Computed values

In experiments on HfN (Fm-3m), the bulk modulus is 306 GPa (rock salt). Calculations on delta-hafnium(III) nitride with DFT-LDA yield a bulk modulus of 309 GPa. Calculations on V4Co3AgO12 [C2/m] with PBE+U yield a lattice constant a of 10.35 Å, a lattice constant b of 7.574 Å, a lattice constant c of 7.325 Å and a β of the conventional cell of 134.2 °.